{"compound": "CdSb-type ZnSb", "method": "r2SCAN+rVV10", "net spin moment [μ_B/atom]": 0.00}
{"compound": "Mn4FeGa", "space_group": "C2/m, No. 12", "method": "r2SCAN+rVV10", "net spin moment [μ_B/atom]": 0.00}
{"compound": "Ta2Mn3Ir", "space_group": "R-3m", "method": "r²SCAN", "net spin moment [μ_B/atom]": 0.00}
{"compound": "ZrIrGe", "space_group": "Pnma, No. 62", "method": "r²SCAN", "net spin moment [μ_B/atom]": 0.00}
{"compound": "Na2Sr6Ni", "space_group": "Fm-3m, No. 225", "method": "r²SCAN", "net spin moment [μ_B/atom]": 0.00}
{"compound": "Y3WB7", "space_group": "Cmcm, No. 63", "method": "r²SCAN", "net spin moment [μ_B/atom]": 0.00}
{"compound": "GdGaO3", "space_group": "Pnma, No. 62", "method": "PBE0", "net spin moment [μ_B/atom]": 0.00}
{"compound": "MgMnTi2O6", "space_group": "R3", "method": "r2SCAN+U+rVV10", "net spin moment [μ_B/atom]": 0.00}
{"compound": "Sm2Hf2O7", "space_group": "Fd-3m, No. 227", "method": "HSE06", "remark": "4f moments left out", "net spin moment [μ_B/atom]": 0.00}
{"compound": "SrV4O10", "space_group": "P-1, No. 2", "method": "HSE06", "remark": "the magnetic order is undecided", "net spin moment [μ_B/atom]": 0.13}
{"compound": "Zr3Tc2Al", "space_group": "P-3m1, No. 164", "method": "r²SCAN", "net spin moment [μ_B/atom]": 0.00}
{"compound": "LaScO3", "space_group": "R-3c", "method": "HSE06", "net spin moment [μ_B/atom]": 0.00}